When the (0001) surface of ZrMn6Ge6 (space group P6/mmm) is calculated with RPBE, the RPBE Ead(CO) is -1.08 eV, the RPBE Ead(COOH) is -0.06 eV and the E_ads(CO) − E_ads(COOH) (RPBE) is -1.02 eV.
We ran HSE06, as a correction to r²SCAN+rVV10 on the (100) TaZn2N3 surface (space group Cmc2_1, no. 36) and found that its IP_HSE06 is 6.33 eV and its depth of the HSE06 conduction band minimum below the vacuum level is 2.84 eV.